Calculated properties

[Ni(OH)₃(H₂O)₃](aq), octahedrally coordinated, doublet spin state by ωB97M-V/SMD//B3LYP-D4 with no outer waters -> lowest Wiberg bond order from Ni to hydroxide 0.42, highest Wiberg bond order from Ni to hydroxide 0.52, lowest Wiberg bond order from Ni to water 0.15, highest Wiberg bond order from Ni to water 0.20